Computed values

amorphous InGaZnO_x (In/Ga/Zn molar ratio 1/4/1), Ga atom (bonded to 4 O; 3.32 Å from the defect) at interstitial H (charge -1; as a hydroxyl; nearest metals Ga at 2.4 Å, Ga at 2.7 Å, In at 2.8 Å, In at 3.0 Å and Ga at 3.1 Å) by r²SCAN (remark: such values missed their lab check; a learned potential made the glass; metals trap two of the electrons, and in HSE06 such forms are almost never as stable as charge +1; the sign means little, as η is near 1) => ⁷¹Ga quadrupole coupling C_Q (eQV_zz/h) -25.1 MHz, EFG asymmetry parameter η 0.96